Simulation summary

With dielectric-dependent range-separated hybrid r2SCAN, we obtain for oxygen on the boron site in freestanding monolayer h-BN (remark: the same atoms are lower as another defect; such values missed their lab check) a (+1/0) defect level above the top of the valence band of 1.39 eV, an ε(+1/0) − E_vac of -6.45 eV, a (0/−1) defect level above the top of the valence band of 4.85 eV and an ε(0/-1) − E_vac of -2.99 eV.

With DD-RSH-CAM, we obtain for Mn on Si's site in diamond cubic Si (Fd-3m) (remark: less sure for a partly filled d or f shell; a charge may not be stable; this method missed its lab check) a (+1/0) defect level above the top of the valence band of 0.11 eV and a (+1/0) defect level below the bottom of the conduction band of 0.97 eV. Experiment gives Si (Fd-3m) a defect level above the valence band of 0.34 eV (for Mn, donor, substitutional Mn) and a defect level below the conduction band of 0.43 eV (for Mn, donor).

With DD-r2SCAN, we obtain for Os on Al's site in alpha-Al2O3 (R-3c) (net spin 2 μB at charge +1 and 1 μB at charge 0) a (+1/0) defect level above the top of the valence band of 4.50 eV and a (+1/0) defect level below the bottom of the conduction band of 5.65 eV.

With DD-RSH-CAM, we obtain for Ti at the Ge position in rutile germanium dioxide (#136) (remark: not converged with the cell's size; less sure for a partly filled d or f shell; a charge may not be stable; the host's gap may be too wide; this method missed its lab check) a (+2/+1) defect level above the top of the valence band of 0.20 eV and a (+2/+1) defect level below the bottom of the conduction band of 5.04 eV.